At the r2SCAN-L level, WTi2P2 [P4/mbm] shows a density of electronic states g(E) within roughly 0.4 eV on either side of the Fermi level of 0.588 states/eV per atom.

At the DFT-r2SCAN level, the (110) surface of SnSTe [Imma] (11.1 Å film) (remark: doubtful: this method may have relaxed the cell to another structure than the given one) shows an EA of 5.2 eV.

At the DFT-HSE06 level, YC2 [C2/m] shows a density of electronic states g(E) within roughly 0.4 eV on either side of the Fermi level of 0.078 states/eV per atom.

According to DFT-HSE06, the (1 0 0) ordered Rb0.5Li0.5Cl surface [Cmcm] (slab thickness = 4.1 Å) has a calculated band-gap energy of 5.9 eV.